Formula & Symmetry & Case & Theory & Calculated smallest direct gap [eV] \\
\hline
Cs4Sn3PbSb4 & P3m1 & -1.6% biaxial strain in the (10-10) plane & GW (G₀W₀@r2SCAN) & 0.510 \\